First-principles data

β-Si3N4 (0001) facet functionalized with NH2 at 6.0/nm² and NH at 6.0/nm², C atom (bonded to 3 H and Al; one of 2 alike) of intact adsorbed AlMe2Cl, coverage 0.67 per nm² | r²SCAN+rVV10 | shortest C–H bond length 1.09 Å | largest bonded C–H distance 1.10 Å | bonded C–Al distance 1.97 Å | Δz above the uppermost heavy atom of the adsorbate-free surface 2.6 Å
bare monoclinic HfO2(-111), C atom (bonded to 2 H, C and Al, and to Hf of the surface) of intact adsorbed AlEt3, coverage 0.76 per nm² | r²SCAN on r²SCAN+rVV10 geometries | Bader charge on C in the ground state -0.70 e | net Bader charge of the core-ionized carbon atom, core-hole charge included -1.33 e | core-hole-induced increase in the adsorbate's Bader electron count (overestimates CT) 0.19
free-standing ZrO2 slab (parent phase: polar orthorhombic Pca21, orientation: (011), cation layers: 8), polar axis c, 1×2 cell, with 1 × (F⁻ added on the positive face and O replaced by F on the negative face) per 76 Å² cell | PBEsol on r²SCAN+rVV10 geometries (remark: not checked against measurements; includes the effect of the field from its faces' net charge; it may have no barrier to the lower form; rough, as the bare film leaves this phase; only metastable) | energy change ΔE on adding charges to the faces of the bare film by uptake of HF and loss of H2O (per pair, negative when favoured) -0.192 eV
amorphous Al2O3 on amorphous InGaZnO4, Zn atom (bonded to 5 O at 1.97 to 2.28 Å; 6.8 Å into the amorphous InGaZnO4 from the interface) in a stack | HSE06 ΔSCF (remark: atoms' shifts narrowly missed their lab check; one small model of the interface) | Zn 2p chemical shift from the average binding energy in the bulk-like region of the amorphous InGaZnO4 -0.44 eV
Cl on O's site in a stack of orthorhombic Hf0.5Zr0.5O2 between TiN(111) electrodes with 5.6 more O per nm², 7.3 Å from the electrode's outer plane at interface 1, in the orthorhombic Hf0.5Zr0.5O2, at a site bonded to 2 Hf + 1 Zr, 6.3×10¹³ per cm² | DFT-HSE06 (remark: one site in one model; includes a false magnetism of the electrode; far spins add noise; not checked against measurements) | defect formation energy at the electrode Fermi level, referenced to Cl2 and O2 molecules 5.66 eV
CF* → C* + F* on Mo(110) | rev-vdW-DF2 (remark: this method missed its lab check) | intrinsic activation energy of the surface step, from the adsorbed reactant 0.64 eV
o-Hf0.5Zr0.5O2 (Pca2₁, polar), (001) film at +2% biaxial strain, one quasi-random Hf16Zr16O64 cell, uniform polarization reversal through the tetragonal structure | DFT-r2SCAN (remark: not checked against measurements; the tetragonal structure is no minimum here, so the path may pass by others) | spontaneous polarization P_s (half the switched charge along c) 43.3 μC/cm²
gas-phase dissociative ionization e⁻ + Zn(tBu)2 → Zn(tBu) + tBu⁺ + 2 e⁻ | B2GP-PLYP-D3(BJ)//ωB97X-D3(BJ) (remark: not checked against measurements) | minimum energy thermochemically required for the reaction at 0 K 9.07 eV
hydrogenated amorphous silicon carbonitride (SiCN:H) with 21% H (modelled as Si46N32C26H28), one H2 molecule, at one cell's lowest site, centred 2.34 Å from the nearest atom of the undisturbed glass, closest contact H to H 2.17 Å, at rest | r²SCAN+rVV10 (remark: the glass is a bond-switching model; for the intact gas, which may also react with the glass) | overall charge on the molecule by Bader partitioning -0.01 e | length of the intramolecular bond (r_intra) 0.748 Å | largest atomic displacement u_max (glass atoms only) 0.05 Å | E_strain (glass) 0.00 eV
α-cristobalite SiO2(101) with 4.9 single silanols per nm², etch step (*NH)2(*O)SiF + HF(g) + H2O(g) → (*NH)(*O)SiF2···*NH2 + H2O(g) (HF adding across the Si-N back bond, with H2O as the proton's relay; NH in place of two of the site's O neighbours), 1.63 nm² cell | r²SCAN+rVV10 | ZPE correction to the activation energy from the adsorbed state -0.03 eV | ΔZPE of the transition state relative to the separated reactants 0.16 eV | zero-point-energy correction to the reactant co-adsorption energy before reaction 0.20 eV | ZPVE correction to ΔE_rxn (separated products relative to separated reactants) 0.17 eV
InGaZnO4 in a low-density amorphous state at 4.75 g/cm³, In atom (bonded to 4 O and 1 H; to 6 O without the defect; 2.17 Å from the defect) at an O vacancy holding two H (charge 0; as two H on metals; the missing O was bonded to 2 In and 1 Ga; nearest metals Ga at 1.9 Å, In at 2.3 Å, In at 2.3 Å, In at 3.5 Å and Zn at 4.0 Å) | LAK on r²SCAN geometries (remark: such values missed their lab check, which had only other elements; a learned potential made the glass) | nuclear quadrupole interaction constant C_Q(¹¹⁵In) 475 MHz
BCl3 + Si2Cl6 → BCl2SiCl3 + SiCl4 (silylation, gas phase) | ωB97X-D3(BJ) | first reactant's reacting B–Cl bond length 1.74 Å | Mayer bond order (MBO) of the reactive B–Cl bond in the first reactant 1.33 | net charge on the B atom in reactant 1 by Hirshfeld partitioning 0.16 e | second-reactant Si-Si bond length for the bond that reacts 2.31 Å | Mayer bond order of the reactive silicon–silicon bond in reactant 2 0.90 | Hirshfeld atomic charge of Si at the reaction center in reactant 2 0.24 e
extra H atom at an interstitial site near the amorphous HfO2/amorphous SiO2 interface, 0.8 Å into the amorphous SiO2 from interface 1, bonded to 1 O at charge +1, bonded to 1 Hf at charge -1 | DFT-HSE06 (remark: one site in one model; a metastable level; includes a wider rearrangement of the stack; the H stays a proton, with its electrons on the stack's own atoms; not converged with the cell's size; this method missed its lab check) | (0/-1) charge transition level above the a-HfO2 VBM 2.46 eV | (0/-1) charge transition level below the CBM of amorphous HfO2 3.10 eV | (0/-1) charge transition level above the a-SiO2 VBM 3.28 eV | (0/-1) charge transition level below the CBM of amorphous SiO2 4.19 eV
SiH2CH3 adsorbed at the Ru/Si-terminated (110) face of CsCl-type RuSi | r²SCAN+rVV10//rev-vdW-DF2 (remark: the same calculation in rev-vdW-DF2 missed its lab check) | formation energy relative to CH4(g), SiH4(g) and H2(g) -1.26 eV
Σ27 (115)[1-10] symmetric tilt grain boundary in fcc Al | DFT-PBEsol (remark: the same calculation in r2SCAN missed its lab check) | interfacial energy of the grain boundary 0.462 J/m^2
the gas-phase dissociative ionization e⁻ + AcOtBu → tBu⁺ + OAc + 2 e⁻, parent molecule: tert-butyl acetate | r²SCAN-D4//ωB97X-D3(BJ) | minimum energy thermochemically required for the reaction at 0 K 9.95 eV
reaction Ir(EtCp)(cod)* → Ir(cod)* + (EtCp)* on Ir(111) precovered with 0.6 (EtCp) per nm², 1.61 nm² cell, cod: 1,5-cyclooctadiene | optB88-vdW//rev-vdW-DF2 (remark: the same calculation in rev-vdW-DF2 missed its lab check on clean surfaces' barriers; a lower path, on which other bonds change too, may exist; any barrier to entering the layer is left out; the saddle is mainly another motion than the bond's breaking) | transition-state energy referenced to the vapor-phase reactant -0.32 eV
gas-phase reaction Li(acac) → Li + acac, acac: acetylacetonato | a collision-limit estimate on CCSD(T)//PBE0-D3(BJ) (remark: not checked against measurements) | upper limit of log10 k∞ (k∞ in s⁻¹) at 200 °C -35.5 | upper limit of log10 k∞ (k∞ in s⁻¹) at 300 °C -26.3 | upper limit of log10 k∞ (k∞ in s⁻¹) at 400 °C -19.8
a parallel bilayer of BN sliding from Ab Bc to Ab Ca stacking, at +2% biaxial strain, sites lettered from the bottom, anions in capitals | DFT (LDA) (remark: not checked against measurements) | unit-cell parameter frozen at the single-layer value for the imposed strain 2.539 Å | shift in the vacuum electrostatic potential step, Δ(V_above − V_below) -337.7 mV | magnitude of ΔP_2D/2 on switching (out-of-plane dipole per unit area) 1.495 pC/m | barrier height along the sliding path 5.14 meV per unit cell | E_barrier/A for interlayer sliding 0.920 meV/Å^2 | interlayer shear strength 314 MPa
amorphous In-Ga-Zn oxide (In:Ga:Zn = 3:2:1), O atom (bonded to 4 In at 2.10 to 2.26 Å), defect-free, quenched sample 2 | LAK on r²SCAN geometries (remark: such values missed their lab check; a learned potential made the glass) | ¹⁷O quadrupole coupling constant (C_Q) 2.56 MHz
perovskite SrSnO3, (110) film at +2% biaxial strain, space group Pnma, pseudocubic axes a ≤ b, single domain at 0 K and fixed strain | r²SCAN+rVV10 with PBEsol's Born charges and ε∞ (remark: not checked against measurements) | effective dielectric constant perpendicular to the film plane over a ±1 MV/cm field range 15.6 | field-induced polarization perpendicular to the film at 1 MV/cm 1.30 μC/cm² | ESD (1 MV/cm, field normal to film) 0.66 J/cm³
the reactant complex of the gas-phase reaction MoOCl4 + C6H5OH → MoO(OC6H5)Cl3 + HCl, singlet; second reactant: a molecular model of a phenolic hydroxyl; surface modeled: an oxidised carbon mask, or a resist | r²SCAN-D4//ωB97X-D3(BJ) (remark: not checked against measurements) | enthalpy relative to the separated reactants at 298 K -46.3 kJ/mol
gas-phase Br-loss channel [GaBr3]⁺ → [GaBr2]⁺ + Br | ωB97M-V//ωB97X-D3(BJ) (remark: not checked against measurements) | 0 K dissociation energy 0.84 eV
the aqueous cleavage of the Si-Si bond of Si(OH)F2-SiH3 (a cluster model of silicon) by HF, 3 further explicit waters, etchant at 1 mol/L, associative path | ωB97M-V/SMD//B3LYP-D4 (remark: this method missed its lab check) | relative free energy of the product complex (PC) at 25 °C, with the sum of the isolated reactants set to zero -93.4 kJ/mol